DFT results

Calculations on an O vacancy with added H near the interface of monoclinic HfO2(001) on amorphous SiO2 (0.8 Å into the monoclinic HfO2 from interface 2) with r²SCAN (remark: one site in one model; a metastable level in HSE06; the passivant doesn't stay bonded at the defect; includes a wider rearrangement of the stack; its depth differs with its charge; the same calculation in HSE06 missed its lab check) yield an E_t − E_V (+3/+2, m-HfO2) of 3.07 eV.